Calculated properties

crystal  space group  functional  remark  mixing enthalpy with respect to Pmmn YAu3 and Pmmn LuAu3 [meV atom⁻¹]
YLuAu6  Pmm2  AM05  doubtful: it includes the strain energy of another functional's geometry  1.055